Calculated properties

CH3CH2I* → CH2CH2I* + H* on Ru(0001) precovered with 4.9 I/nm², in-plane cell area 1.02 nm² by RPBE//rev-vdW-DF2 -> transition-state energy referenced to the vapour-phase reactant 2.05 eV